monoclinic Sr8Ge3N4 (space group Cc) by r2SCAN+rVV10 => heat of formation -0.8 eV atom⁻¹
trigonal La2BaTe3 (space group P-3m1) by r2SCAN+rVV10 => centroid of the occupied Te 5s PDOS (E_F = 0) -12.02 eV, 5p orbital population per Te atom (occupied states) 4.7, centroid of the occupied Te 5p PDOS (E_F = 0) -3.75 eV
Sr6CaH12 (space group R-3) by DFT-r2SCAN => minimum Ca–H interatomic distance 2.33 Å, minimum Sr–H interatomic distance 2.46 Å
ScTiRu2 (space group Fm-3m) by DFT-r2SCAN => minimum Sc–Ru interatomic distance 2.71 Å, minimum Ti–Ru interatomic distance 2.71 Å
triclinic In3AsSe6 (space group P-1) by r2SCAN+SOC => valence-band spin-splitting energy 0.00 meV, valence-band spin-splitting coefficient α 0.00 eV Å, energy separation of the spin-split conduction bands 0.00 meV, coefficient α of the linear-in-k spin splitting in the conduction band 0.00 eV Å
triclinic C21H14N2O3 (space group P-1) by r2SCAN+rVV10 => 2p orbital population per C atom (occupied states) 2.6, normalized first moment of the occupied C 2p projected density of states about the VBM -5.74 eV, 1s orbital population per H atom (occupied states) 0.7, normalized first moment of the occupied H 1s projected density of states about the VBM -6.46 eV, 2p orbital population per O atom (occupied states) 4.3, normalized first moment of the occupied O 2p projected density of states about the VBM -4.64 eV
orthorhombic In5Hf6Sb (space group Cmmm) by DFT-r2SCAN => average interband contribution to Im(ε) in the 800–2500 nm range 27
hexagonal Cu3Pd3Mn (space group P63/m) by DFT-r2SCAN => heat of formation -0.2 eV atom⁻¹